{"compound": "Tm2O3–GaN interface", "method": "dielectric-dependent PBE0", "remark": "a learned potential made the glass; 4f levels left out", "calculated forbidden gap width of the dielectric [eV]": 5.659}
{"compound": "amorphous Lu0.9Si0.1O1.55 on GaN", "method": "dielectric-dependent PBE0", "remark": "a learned potential made the glass", "calculated forbidden gap width of the dielectric [eV]": 5.878}
{"compound": "Al0.6Si0.4O1.7–GaN interface", "method": "dielectric-dependent PBE0", "remark": "a learned potential made the glass", "calculated forbidden gap width of the dielectric [eV]": 8.139}
{"compound": "amorphous B0.7Sc0.3O0.91N0.39 on GaN", "method": "dielectric-dependent PBE0", "remark": "a learned potential made the glass", "calculated forbidden gap width of the dielectric [eV]": 6.181}
{"compound": "Sc2O3–GaN interface", "method": "dielectric-dependent PBE0", "remark": "a learned potential made the glass", "calculated forbidden gap width of the dielectric [eV]": 5.777}
{"compound": "SiO2–GaP interface", "method": "dielectric-dependent PBE0", "remark": "a learned potential made the glass; this method failed its lab check", "calculated forbidden gap width of the dielectric [eV]": 9.830}
{"compound": "Al0.8Y0.2O1.29N0.14–4H-SiC interface", "method": "dielectric-dependent PBE0", "remark": "a learned potential made the glass", "calculated forbidden gap width of the dielectric [eV]": 6.094}
{"compound": "amorphous Al0.6Si0.4O1.7 on Ge", "method": "dielectric-dependent PBE0", "remark": "a learned potential made the glass; this method failed its lab check", "calculated forbidden gap width of the dielectric [eV]": 8.140}
{"compound": "Ta0.8Hf0.2O2.4–GaN interface", "method": "dielectric-dependent PBE0", "remark": "a learned potential made the glass", "calculated forbidden gap width of the dielectric [eV]": 5.755}
{"compound": "Ta0.9Si0.1O2.45–SiGe interface", "method": "dielectric-dependent PBE0", "remark": "a learned potential made the glass; this method failed its lab check", "calculated forbidden gap width of the dielectric [eV]": 5.788}
{"compound": "Ti0.6P0.4O2.2–4H-SiC interface", "method": "dielectric-dependent PBE0", "remark": "a learned potential made the glass", "calculated forbidden gap width of the dielectric [eV]": 5.920}
{"compound": "Hf0.6Zr0.4O2–4H-SiC interface", "method": "dielectric-dependent PBE0", "remark": "a learned potential made the glass", "calculated forbidden gap width of the dielectric [eV]": 5.797}
{"compound": "amorphous P2Si2O9 on Ge7Sn", "method": "dielectric-dependent PBE0", "remark": "a learned potential made the glass; this method failed its lab check", "calculated forbidden gap width of the dielectric [eV]": 9.204}
{"compound": "Nb0.5Zr0.5O1.37N0.59–ML WSe2 interface", "method": "dielectric-dependent PBE0", "remark": "a learned potential made the glass; this method failed its lab check", "calculated forbidden gap width of the dielectric [eV]": 3.399}
{"compound": "Mg0.6Al0.4O1.03N0.11–GaN interface", "method": "dielectric-dependent PBE0", "remark": "a learned potential made the glass", "calculated forbidden gap width of the dielectric [eV]": 5.369}
{"compound": "Be2Nd2O5–GaN interface", "method": "dielectric-dependent PBE0", "remark": "a learned potential made the glass; 4f levels left out", "calculated forbidden gap width of the dielectric [eV]": 5.863}